DFT results

DD-PBE0 on HSE06 geometries gives Pd on Zn's site in wurtzite ZnO [P63mc] (charge +1, spin 3/2, about C3v symmetry, nucleus: O with 4 Zn at 1.95 to 1.98 Å, 4.99 Å from the atom with the most spin, mean of 6 alike) an isotropic ¹⁷O hyperfine coupling a of -0.75 MHz, an axial ¹⁷O hyperfine coupling b (A∥ = a + 2b) of -0.54 MHz, a quadrupole coupling eQVzz/h of ¹⁷O of -0.27 MHz and a net spin on the atom (in its Voronoi cell) of 0.008 electrons.
r2SCAN meta-GGA predicts that nitrogen on the sulfur sublattice at the S-core 30° Shockley partial dislocation in zinc sulfide [F-43m] (Burgers vector 1/6⟨112⟩, line along ⟨110⟩, glide plane (111), core structure: glide set, unreconstructed, one defect per 15.2 Å of line) (remark: this method missed its lab check in Si; includes the potential of a charged line, which depends on the cell) has a binding energy to the dislocation (positive if they attract, charge -1) of -0.41 eV.
optB86b-vdW on r2SCAN geometries predicts that dissolved V in Mo2C [Pbcn] (rich limits set by the pure elements or spontaneous vacancies, ignoring other compounds) (remark: the same calculation in r2SCAN missed its lab check; this route is in doubt) has an equilibrium activation energy of diffusion by Mo vacancies, from its most stable site (Mo-rich) of 5.29 eV and an equilibrium activation energy of diffusion by Mo vacancies, from its most stable site (C-rich) of 5.01 eV.
r2SCAN on HSE06 geometries gives Be on Ga's site in β-Ga2O3 [C2/m] (charge +1, spin 1, on the Ga site with 4 O at a mean 1.84 Å, about C1 symmetry, nucleus: O with 1 Be at 1.73 Å and 2 Ga at 1.93 to 2.13 Å, 2.67 Å from the atom with the most spin) (remark: a lower, rearranged state exists; in a test radical the isotropic part was over 25% off the all-electron value) an isotropic ¹⁷O hyperfine coupling a of -48.5 MHz and an axial ¹⁷O hyperfine coupling b (A∥ = a + 2b) of -51.5 MHz.